{"formula": "α-cristobalite SiO2(101) with 4.9 F per nm²", "case": "top Si atom (originally bonded to 3 O and 1 F) carrying 1 acnac (the surface has 1 F fewer; acnac = 4-iminopent-2-en-2-olate), 1.63 nm² cell", "xc": "r2SCAN+rVV10", "Bader charge of the Si atom [e]": 3.35, "total ligand charge by Bader partitioning [e]": -0.77, "outward movement of the Si atom [Å]": 0.25, "shortest bond length between the Si atom and the surface [Å]": 1.64, "number of bonds anchoring the silicon atom to the surface that remain": 3}